We ran GGA-PBEsol on monoclinic P21/c Hf₀.₅Zr₀.₅O₂ co-doped with Sc (6.25%) and Ta (6.25%) on the cation sublattice (stress-free, one quasi-random Hf14Zr14Sc2Ta2O64 cell) (remark: not checked against measurements) and found that its smallest pseudocubic lattice constant is 5.100 angstrom, its intermediate axis length of the pseudocubic unit cell is 5.180 angstrom and its longest cell edge in the pseudocubic setting is 5.271 angstrom. We ran GGA-PBEsol on tetragonal ZrO₂ (P42/nmc) whose O sites are 3.12% vacant, uncompensated (stress-free, Zr32O62 cell) (remark: not checked against measurements) and found that its smallest pseudocubic lattice constant is 5.064 angstrom, its intermediate axis length of the pseudocubic unit cell is 5.064 angstrom and its longest cell edge in the pseudocubic setting is 5.166 angstrom. We ran LDA on monoclinic P21/c Hf₀.₅Zr₀.₅O₂ co-doped with Ga (3.12%) and Ta (3.12%) on the cation sublattice (stress-free, one quasi-random Hf15Zr15GaTaO64 cell) (remark: not checked against measurements) and found that its smallest pseudocubic lattice constant is 5.055 angstrom, its intermediate axis length of the pseudocubic unit cell is 5.143 angstrom and its longest cell edge in the pseudocubic setting is 5.225 angstrom. When t-ZrO₂:Ba (P42/nmc) with 6.25% Ba on the cation sublattice and 3.12% charge-compensating V_O on the O sublattice (stress-free, one quasi-random Zr30Ba2O62 cell) is calculated with HSE06 (remark: not checked against measurements; the tetragonal cell is distorted, and is tetragonal only on average), the smallest pseudocubic lattice constant is 5.121 angstrom, the intermediate axis length of the pseudocubic unit cell is 5.136 angstrom and the longest cell edge in the pseudocubic setting is 5.235 angstrom. When polar orthorhombic (Pca21) HfO2 with Sr on 3.12% of the cation sites and compensating vacancies on 1.56% of the O sites (clamped to the polar phase's (001) plane at 0% biaxial strain, in its own lowest orientation, one quasi-random Hf31SrO63 cell) is calculated with r²SCAN+rVV10 (remark: not checked against measurements), the smallest pseudocubic lattice constant is 5.022 angstrom, the intermediate axis length of the pseudocubic unit cell is 5.067 angstrom and the longest cell edge in the pseudocubic setting is 5.243 angstrom. We ran LDA on antipolar orthorhombic (Pbca) ZrO2 with La on 6.25% of the cation sites and compensating vacancies on 1.56% of the O sites, with the dopants filling adjacent cation planes in turn, normal to the polar phase's b axis (stress-free, Zr30La2O63 cell) (remark: not checked against measurements) and found that its smallest pseudocubic lattice constant is 5.018 angstrom, its intermediate axis length of the pseudocubic unit cell is 5.071 angstrom and its longest cell edge in the pseudocubic setting is 5.233 angstrom. We ran r²SCAN on antipolar orthorhombic (Pbca) ZrO₂ co-doped with 3.12 cat.% Gd and 3.12 cat.% Ta (stress-free, one quasi-random Zr30GdTaO64 cell) (remark: not checked against measurements) and found that its smallest pseudocubic lattice constant is 5.052 angstrom, its intermediate axis length of the pseudocubic unit cell is 5.104 angstrom and its longest cell edge in the pseudocubic setting is 5.273 angstrom. We ran r²SCAN on non-polar orthorhombic (Pbcn) HfO2 with Si on 6.25% of the cation sites (clamped to the polar phase's (111) plane at +3% biaxial strain, in its own lowest orientation, one quasi-random Hf30Si2O64 cell) (remark: not checked against measurements) and found that its smallest pseudocubic lattice constant is 4.963 angstrom, its intermediate axis length of the pseudocubic unit cell is 5.165 angstrom and its longest cell edge in the pseudocubic setting is 5.586 angstrom. When tetragonal (P42/nmc) HfO2 with Mn on 6.25% of the cation sites and compensating vacancies on 3.12% of the O sites (stress-free, one quasi-random Hf30Mn2O62 cell) is calculated with r²SCAN+rVV10 (remark: not checked against measurements; the tetragonal cell is distorted, and is tetragonal only on average), the smallest pseudocubic lattice constant is 5.068 angstrom, the intermediate axis length of the pseudocubic unit cell is 5.083 angstrom and the longest cell edge in the pseudocubic setting is 5.121 angstrom. When t-HfO₂:Nd (P42/nmc) with 6.25% Nd on the cation sublattice and 1.56% charge-compensating V_O on the O sublattice (clamped to the polar phase's (001) plane at -2% biaxial strain, in its own lowest orientation, one quasi-random Hf30Nd2O63 cell) is calculated with r²SCAN+rVV10 (remark: not checked against measurements; the tetragonal cell is distorted, and is tetragonal only on average), the smallest pseudocubic lattice constant is 4.940 angstrom, the intermediate axis length of the pseudocubic unit cell is 5.153 angstrom and the longest cell edge in the pseudocubic setting is 5.155 angstrom. When tetragonal (P42/nmc) ZrO2 with La on 6.25% of the cation sites and Ta on 6.25% of the cation sites (clamped to the polar phase's (001) plane at +2% biaxial strain, in its own lowest orientation, one quasi-random Zr28La2Ta2O64 cell) is calculated with LDA (remark: not checked against measurements; the tetragonal cell is distorted, and is tetragonal only on average), the smallest pseudocubic lattice constant is 5.015 angstrom, the intermediate axis length of the pseudocubic unit cell is 5.153 angstrom and the longest cell edge in the pseudocubic setting is 5.335 angstrom. We ran r²SCAN on Pr-doped monoclinic HfO₂ (P21/c) with Pr on 12.5% of cation sites and charge-compensating vacancies on 3.12% of O sites (stress-free, one quasi-random Hf28Pr4O62 cell) (remark: not checked against measurements) and found that its smallest pseudocubic lattice constant is 5.186 angstrom, its intermediate axis length of the pseudocubic unit cell is 5.232 angstrom and its longest cell edge in the pseudocubic setting is 5.344 angstrom. We ran r²SCAN on antipolar orthorhombic (Pbca) Hf0.5Zr0.5O2 with Ca on 3.12% of the cation sites and compensating vacancies on 1.56% of the O sites (clamped to the polar phase's (001) plane at -3% biaxial strain, in its own lowest orientation, one quasi-random Zr16Hf15CaO63 cell) (remark: not checked against measurements) and found that its smallest pseudocubic lattice constant is 4.904 angstrom, its intermediate axis length of the pseudocubic unit cell is 5.111 angstrom and its longest cell edge in the pseudocubic setting is 5.306 angstrom. When tetragonal P42/nmc Hf₀.₅Zr₀.₅O₂ with Ge substituting 6.25% of the cations (clamped to the polar phase's (111) plane at -1% biaxial strain, in its own lowest orientation, one quasi-random Hf15Zr15Ge2O64 cell) is calculated with r²SCAN (remark: not checked against measurements; the tetragonal cell is distorted, and is tetragonal only on average), the smallest pseudocubic lattice constant is 5.076 angstrom, the intermediate axis length of the pseudocubic unit cell is 5.107 angstrom and the longest cell edge in the pseudocubic setting is 5.246 angstrom. We ran LDA on Mn-doped monoclinic Hf₀.₅Zr₀.₅O₂ (P21/c) with Mn on 6.25% of cation sites and charge-compensating vacancies on 3.12% of O sites (stress-free, one quasi-random Hf15Zr15Mn2O62 cell) (remark: not checked against measurements) and found that its smallest pseudocubic lattice constant is 5.076 angstrom, its intermediate axis length of the pseudocubic unit cell is 5.146 angstrom and its longest cell edge in the pseudocubic setting is 5.234 angstrom. When t-HfO₂:Gd (P42/nmc) with 6.25% Gd on the cation sublattice and 1.56% charge-compensating V_O on the O sublattice (clamped to the polar phase's (001) plane at -2% biaxial strain, in its own lowest orientation, one quasi-random Hf30Gd2O63 cell) is calculated with r²SCAN (remark: not checked against measurements), the smallest pseudocubic lattice constant is 4.948 angstrom, the intermediate axis length of the pseudocubic unit cell is 5.138 angstrom and the longest cell edge in the pseudocubic setting is 5.162 angstrom.